Calculated properties

We ran HSE06@PBE on AlGaAs2 [P3m1] and found that its theoretical band gap E_g is 1.47 eV.
We ran RPBE on SiGe [I-4m2] and found that its theoretical band gap E_g is 0.00 eV. In the lab, Si0.5Ge0.5 (alloy, amorphous) shows an optical gap of 1.43 eV (film, hydrogenated a-Si,Ge:H, about 50 at.% Ge, magnetron sputtered, Tauc plot).
We ran PBE0@PBE on SnGeSTe [Cm] (-3% uniaxial strain along [010]) and found that its theoretical band gap E_g is 1.05 eV.
We ran HSEsol on AgBiO2 [P4mm] and found that its theoretical band gap E_g is 0.98 eV.
When Hg2SSe [P-4m2] is calculated with r2SCAN+rVV10, the theoretical band gap E_g is 0.00 eV.
When GaAlB2N4 [Cm] (-3% biaxial strain in the (100) plane) is calculated with rVV10, the theoretical band gap E_g is 4.05 eV.
When Ge3SiO8 [C2] ((001) biaxial strain, ε = -1%) is calculated with r²SCAN, the theoretical band gap E_g is 4.49 eV.
When InGaO3 [C2/m] (at 16 GPa) is calculated with HSE06@PBE, the theoretical band gap E_g is 3.53 eV. Experimentally, InGaO3 (β-Ga2O3 type, C2/m) at ambient pressure has a band gap of 3.3 eV (approximate).
When TaVH [Cm] (-3% biaxial (001) strain at constant perpendicular cell length) is calculated with r²SCAN, the theoretical band gap E_g is 0.00 eV.
We ran HSE06 on Pb3Sn2S5 [C2/m] and found that its theoretical band gap E_g is 0.29 eV.
When Ca2FeCoO6 [Fm-3m] is calculated with r²SCAN, the theoretical band gap E_g is 0.00 eV.
We ran HSE06@PBE on tantalum pentoxide [Cmmm] (+1% biaxial (100) strain at constant perpendicular cell length) and found that its theoretical band gap E_g is 3.95 eV. Measurements on unstrained Ta2O5 (phase not stated) find a band gap of 4.2 eV (300 K).